{"compound": "substrate-free HfO2 film 6 cation layers thick, cut parallel to the (-111) plane of the monoclinic P21/c crystal", "system": "1 substitutional Ca (Hf site, second cation layer) and 1 V_O per 44 Å² supercell, clean slab", "method": "r2SCAN+rVV10", "remark": "not checked against measurements; includes a move of the O vacancy to the surface", "shortest distance from Ca to O vacancy [Å]": 4.82}